First-principles data

Calculations on tetragonal Ti6C2N (P42/mnm) with SevenNet-0 (machine-learned potential) yield a mean atomic volume of 13 Å³ per atom.
Calculations on Zn substituting for Al in WAlO4 (C2/m) (25% Zn) with r2SCAN+D3(BJ)-ATM yield a calculated largest eigenvalue gap in the neighborhood of the Fermi level of 0.663 eV and a calculated HOMO-LUMO gap of 0.000 eV.
Calculations on a sheet of PdF4 (Cmce) (3 layers) with HISS (remark: doubtful) yield a calculated energy gap of 1.8 eV.
Calculations on neutral H at an interstitial site (H_i) in monoclinic Rb3As2 (C2/c) (calculated in a cell of 30 atoms) with DFT (r2SCAN) yield a greatest distance moved by any host atom of 0.099 Å.
With optB88-vdW, we obtain for a Ru-for-vanadium substitution (Ru_V) in tetragonal lanthanum orthovanadate (I41/amd) (1 of 6 replaced) a net spin magnetization integrated over the cell of 1 Bohr magnetons and a maximum local spin moment of 0.566 Bohr magnetons.
With DFT (LDA), we obtain for a neutral vacant Zn site (Va_Zn) in trigonal Y3Rh2AuZn3 (P31m) (27 atoms per supercell, pure elements as reference) (remark: doubtful: it includes the strain energy of another functional's geometry) a defect formation energy of 1.7 eV.
Calculations on BaIrPtO6 (P312) with SevenNet-0 (machine-learned potential) yield a mean atomic volume of 16 Å³ per atom.
Calculations on an isolated sheet of arsenious oxide with DFT (LDA) yield an E_vac − E_CBM of 2.5 eV.
Calculations on monoclinic Ag2Au6Ga2Sb (Cm) with DFT-PBEsol yield an enthalpy of formation of -0.1 eV/atom.
With vdW-DF-cx, we obtain for the (110) facet of cubic RhNiCuZn (F-43m) (10.2 Å thick layer) (remark: doubtful: the cells may be in different spin or electronic states, so their differences needn't come from the stated change) a work function of 4.9 eV.
With DFT (r2SCAN), we obtain for B substituting for Zn in BeZnTe2 (I-42d) (1 in 8) a ΔE_sub of 3.8 eV.
Calculations on a neutral vacant Bi site (Va_Bi) (site 2 of 2) in trigonal ordered Rb1.5K0.5NaBi (P3m1) (calculated in a cell of 32 atoms) with optB88-vdW yield a calculated HOMO-LUMO gap of 0.000 eV.
Calculations on the (101) facet of tetragonal SrMnSb2 (P4/nmm) (12.2 Å thick layer) with hybrid DFT (HSE06) (remark: not the ground state; doubtful) yield a work function of 4.3 eV.
With DFT-PBEsol, we obtain for Cd substituting for Sb in HfPdSb (Pnma) (1 in 8) a ΔE_sub of 0.8 eV.
Calculations on a neutral vacant O site (Va_O) (site 4 of 4) in triclinic calcium metaborate (P1) (calculated in a cell of 28 atoms) with DD-RSH-CAM yield a calculated largest eigenvalue gap in the neighborhood of the Fermi level of 7.244 eV and a calculated HOMO-LUMO gap of 7.244 eV.
Calculations on a Ge-for-In substitution (Ge_In) (next to 3 As, 2 In and 1 Sb) in triclinic In3AsSb2 (P1) (1 of 18 replaced) with DFT (LDA) yield a density of states within about 0.4 eV of the Fermi energy of 0.367 states/eV per atom.